First-principles data

At the rev-vdW-DF2 level, the reaction Mo(N(CH3)2)4* → Mo(CH3NCH2)(N(CH3)2)3* + H* on Mo(110) precovered with 1.7 N(CH3)2 per nm² (1.75 nm² surface supercell) (remark: this method missed its lab check on clean surfaces' barriers) shows an energy barrier for the surface reaction from the adsorbed initial state of 0.40 eV, an E_a,app (from the gas-phase reactant) of -3.23 eV and a TS energy shift, covered minus clean surface, gas-referenced of 0.39 eV.

According to RPBE//rev-vdW-DF2, the breakup of adsorbed SiClN(C(CH₃)(NCH(CH₃)₂))(CH(CH₃)₂) into surface-bound iPr-amd and SiCl fragments on the Ni-terminated δ-Ni₂Si(100) slab (bulk axes b < a < c) (iPr-amd: N,N'-diisopropylacetamidinate) has an energy barrier for the surface reaction from the adsorbed initial state of 0.82 eV.

According to RPBE//rev-vdW-DF2, the reaction Ir(cyclo[CCH2CH2CHCHCH2CH2CH])* → Ir* + cyclo[CCH2CH2CHCHCH2CH2CH]* on Ir(111) precovered with 3.9 C per nm² (1.03 nm² surface supercell) (remark: the layer rearranges into a higher form than its reference, and a lower one may exist; the search may have missed a lower arrangement of the layer; a lower path may have been missed; DFT didn't follow the whole path) has an energy barrier for the surface reaction from the adsorbed initial state of 2.95 eV and a reverse barrier height, E_b,rev, from products at infinite separation on the surface of 0.78 eV.

According to rev-vdW-DF2, the elementary step BHOH* + * → BOH* + H* on Ru(0001) (remark: this method missed its lab check; a bond is so stretched that an adsorbate may be little more than its pieces) has an energy barrier for the surface reaction from the adsorbed initial state of 0.00 eV.

At the optB88-vdW//rev-vdW-DF2 level, the reaction Al(C2H5)F* → AlF* + C2H5* on Al/Ni-terminated NiAl(110) (remark: the same calculation in rev-vdW-DF2 missed its lab check; the saddle has no imaginary mode on a rigid slab) shows an energy barrier for the surface reaction from the adsorbed initial state of 0.91 eV.

At the r2SCAN+rVV10//rev-vdW-DF2 level, the reaction RhCl(CO)2* → RhCl(CO)* + CO* on Rh(111) precovered with 7.9 CO per nm² (1.01 nm² cell) (remark: the same calculation in rev-vdW-DF2 missed its lab check on clean surfaces' barriers; an adsorbed state may be short-lived; the slab's lower magnetic state isn't used) shows an energy barrier for the surface reaction from the adsorbed initial state of 0.33 eV.

According to rev-vdW-DF2, SiBr₂Cl(a) → SiBrCl(a) + Br(a) on the Si-terminated (101̄2) face of TaSi₂ (remark: this method missed its lab check) has an energy barrier for the surface reaction from the adsorbed initial state of 0.16 eV.

According to r2SCAN+rVV10//rev-vdW-DF2, the surface dissociation step CH₃CNCH₂* + * → CH₂CNCH₂* + H* on Al/Rh-terminated RhAl(110) (remark: the same calculation in rev-vdW-DF2 missed its lab check) has an energy barrier for the surface reaction from the adsorbed initial state of 0.46 eV.

According to RPBE//rev-vdW-DF2, the reaction NbH3Cp2* → NbH2Cp2* + H* on Si-terminated NbSi2(10-12) precovered with 4.9 I per nm² (2.05 nm² surface supercell) (remark: the surface itself rearranges; the barrier may be far too high, as the path may not begin at the reactant's lowest pose; the layer rearranges into a higher form than its reference, and a lower one may exist; the reactant is unbound in this method, so this means little) has an energy barrier for the surface reaction from the adsorbed initial state of 2.71 eV.

At the RPBE//rev-vdW-DF2 level, the reaction CO2* → CO* + O* on Al-terminated Al3Ta(110) (remark: the saddle has no imaginary mode on a rigid slab) shows an energy barrier for the surface reaction from the adsorbed initial state of 0.16 eV and an E_a,app (from the gas-phase reactant) of -0.03 eV.

According to RPBE//rev-vdW-DF2, the dissociation of adsorbed CH₃CHCH₂ into adsorbed CH₃CCH₂ and H on Mo/N-terminated β-Mo₂N(001) has an energy barrier for the surface reaction from the adsorbed initial state of 0.50 eV and an E_a,app (from the gas-phase reactant) of 0.31 eV.

According to optB88-vdW//rev-vdW-DF2, Al(CH₃)₂Cl₂* → Al(CH₃)Cl₂* + CH₃* on Al/Sc-terminated Al₃Sc(111) (remark: the same calculation in rev-vdW-DF2 missed its lab check; a lower path, on which other bonds change too, may exist; only an estimate, as no saddle converged) has an energy barrier for the surface reaction from the adsorbed initial state of 0.97 eV.

At the rev-vdW-DF2 level, the surface step cyclo[CH₂CH₂CH₂CH₂CH₂CH₂CH₂CH₂]* → cyclo[CH₂CH₂CH₂CH₂CH₂CH₂CH₂CH]* + H* on the Al-terminated θ-CuAl₂(001) surface (remark: this method missed its lab check) shows an energy barrier for the surface reaction from the adsorbed initial state of 1.42 eV and an E_a,app (from the gas-phase reactant) of 0.87 eV.

According to RPBE//rev-vdW-DF2, the elementary step CH₃N(CH₂)NH₂* + * → CH₃N(CH)NH₂* + H* on Ni(111) has an energy barrier for the surface reaction from the adsorbed initial state of 0.71 eV.

According to r2SCAN+rVV10//rev-vdW-DF2, decomposition of adsorbed CHOH to adsorbed CH and adsorbed OH on the Cu(111) surface (remark: the same calculation in rev-vdW-DF2 missed its lab check) has an energy barrier for the surface reaction from the adsorbed initial state of 0.84 eV.

At the r2SCAN+rVV10//rev-vdW-DF2 level, the reaction AlClF* → AlCl* + F* on Al-terminated Al3Ti(110) (remark: the same calculation in rev-vdW-DF2 missed its lab check) shows an energy barrier for the surface reaction from the adsorbed initial state of 0.67 eV.

According to optB88-vdW//rev-vdW-DF2, CH₃CH₂CH₂(a) → CH₃CHCH₂(a) + H(a) on the Al-terminated (100) face of RuAl (remark: the same calculation in rev-vdW-DF2 missed its lab check) has an energy barrier for the surface reaction from the adsorbed initial state of 1.03 eV.

At the optB88-vdW//rev-vdW-DF2 level, the reaction Ni(dmap)2* → Ni(CH3N(CH3)CHCH(CH3)O)(dmap)* + H* on Ni/Si-terminated NiSi(111) (dmap: 1-dimethylamino-2-propoxide) (remark: the same calculation in rev-vdW-DF2 missed its lab check; the surface itself rearranges; DFT didn't follow the whole path) shows an energy barrier for the surface reaction from the adsorbed initial state of 1.93 eV and an E_a,app (from the gas-phase reactant) of -0.86 eV.

At the rev-vdW-DF2 level, the splitting of adsorbed CH₃OH into adsorbed CH₂OH and one hydrogen adatom on the nitrogen-terminated (101̄1) plane of epsilon-phase TaN (remark: this method missed its lab check) shows an energy barrier for the surface reaction from the adsorbed initial state of 0.82 eV and an E_a,app (from the gas-phase reactant) of -0.66 eV.

According to r2SCAN+rVV10//rev-vdW-DF2, the surface reaction CpAl(CH₃CH(CH₂)CH₃)2(ads) → CpAl(CH₃CH(CH₂)CH₃)(ads) + CH₃CH(CH₂)CH₃(ads) on Al/Ir-terminated IrAl(110) (remark: the same calculation in rev-vdW-DF2 missed its lab check) has an energy barrier for the surface reaction from the adsorbed initial state of 0.41 eV and an E_a,app (from the gas-phase reactant) of -3.49 eV.

According to r2SCAN+rVV10//rev-vdW-DF2, the elementary step SiCl₄* + * → SiCl₃* + Cl* on Co(0001) (remark: the same calculation in rev-vdW-DF2 missed its lab check; DFT didn't follow the whole path) has an energy barrier for the surface reaction from the adsorbed initial state of 0.43 eV and an E_a,app (from the gas-phase reactant) of -0.11 eV.

At the optB88-vdW//rev-vdW-DF2 level, the reaction Al(CH3CH(CH3)O)(CH3)2* → Al(CH3CH(CH3)O)(CH3)* + CH3* on Al-terminated γ-TiAl(110) (remark: the same calculation in rev-vdW-DF2 missed its lab check; the top lies below the separated reactants or products) shows an energy barrier for the surface reaction from the adsorbed initial state of 0.00 eV and an E_a,app (from the gas-phase reactant) of -1.95 eV.